We ran MACE-MPA-0 (machine-learned potential) on tetragonal Sr2ZrPbO6 (P4/m) and found that its bulk elastic modulus is 126 GPa. When orthorhombic NaTiSSe (Pmm2) (+1% isotropic strain within the (001) plane) is calculated with DFT-LDA, the lattice parameter a is 3.915 Å, the lattice constant b is 3.960 Å, the unit-cell edge length c is 6.421 Å, the mass density is 3.035 g/cm³, the mean NN distance is 2.429 Å and the smallest first-neighbour distance of sodium is 2.680 Å. When hexagonal ScNi6AsP3 (P-6m2) (under uniaxial strain of +2.4% in the [0001] direction) is calculated with GGA-PBE, the DOS near EF (about ±0.4 eV) is 0.563 states/eV per atom, the strain-induced change in total energy is 3.661 meV per atom and the axial stress under uniaxial loading (tensile positive) is 4.115 GPa. We ran BLYP on hexagonal Mn2SeTe (P-6m2) and found that its magnetic moment per atom is 0.00 Bohr magnetons per atom. When tetragonal YSc2N3 (I4/mmm) is calculated with CHGNet 0.3.0 (machine-learned potential), the volume per atom is 12.8 Å³ per atom. When a sheet of InSbSe3 is calculated with GGA-PBEsol (remark: doubtful), the conduction band minimum below the vacuum level is 4.62 eV. When rhombohedral BaAl2ZrO6 (R32) is calculated with GGA-PBEsol, the mass density is 5.805 g/cm³, the mean NN distance is 1.996 Å, the lattice parameter a is 5.346 Å, the unit-cell edge length c is 13.12 Å and the average Ba-site bond length (3 nearest neighbors) is 2.495 Å. We ran revPBE+SOC on a sheet of Sb2Te3 and found that its calculated lowest direct bandgap is 0.750 eV.